Simulation summary

intermetallic Ti₃PtGa₂ in P4/mmm, (001) facet, Ti-terminated, with Pt beneath / r2SCAN meta-GGA / work function: 3.85 eV
orthorhombic Mo₂C, (001) facet, Mo-terminated, with C beneath / r2SCAN meta-GGA / work function: 3.64 eV [observed: Mo2C (phase not stated): work function = 4.74 eV]
intermetallic CeFe₂Al₁₀ in Cmcm, (111) facet, terminated by 0.5 Al (out of 2 Al), with Al, Al, Al, Al, 2 Fe, Al, Al, Al, Al, 2 Al and 2 Al beneath / r2SCAN meta-GGA / work function: 4.35 eV
type-I clathrate Ba₄Si₂₃, (110) facet, terminated by 2 Si, with 2 Si and Si beneath / r2SCAN meta-GGA / work function: 4.06 eV
B2 TiCo in Pm3̄m, (100) facet, terminated by a half-occupied layer of Co, with Ti beneath / r2SCAN meta-GGA / work function: 4.27 eV
Ti₂Rh₆B (titanium rhodium boride) in Fm3̄m, (111) facet, TiRh₃-terminated, with B beneath / r2SCAN meta-GGA / work function: 5.20 eV
LaAsO in P2₁/m, (001) facet, As-terminated, with As beneath / r2SCAN meta-GGA / work function: 4.75 eV
Y₂NiPt₃Ge₄ (yttrium nickel platinum germanide) in P4̄m2, (001) facet, Y-terminated, with Ge beneath / r2SCAN meta-GGA / work function: 2.58 eV
Y₃Co₁₁B₄ (yttrium cobalt boride) in P6/mmm, (101̄1) facet, YCo₂B₂-terminated, with Co beneath / r2SCAN meta-GGA / work function: 4.01 eV
Zr₃Al₃C₅ (zirconium aluminum carbide) in P6₃/mmc, (101̄1) facet, Zr-terminated, with C beneath / r2SCAN meta-GGA / work function: 4.09 eV
intermetallic SrLaGa₃ in Cmcm, (130) facet, La-terminated, with Ga beneath / r2SCAN meta-GGA / work function: 2.99 eV
fcc Sm, (110) facet, terminated by a half-occupied layer of Sm, with Sm beneath / r2SCAN meta-GGA / work function: 3.14 eV [observed: Sm (rhombohedral, R-3m): work function = 2.7 eV]
half-Heusler ThPtSn, (110) facet, ThPtSn-terminated, with ThPtSn beneath / r2SCAN meta-GGA / work function: 3.61 eV
C14 Laves phase NbFe₂ in P6₃/mmc, (101̄1) facet, Nb-terminated, with 2 Fe beneath / r2SCAN meta-GGA / work function: 4.04 eV
ScCuGe in P-62m, (10-10) surface, ending in Cu over Ge / r2SCAN meta-GGA / work function: 4.41 eV
intermetallic Ti₂CrRh in P4/mmm, (100) facet, terminated by a half-occupied layer of Ti, with CrRh beneath / r2SCAN meta-GGA / work function: 3.51 eV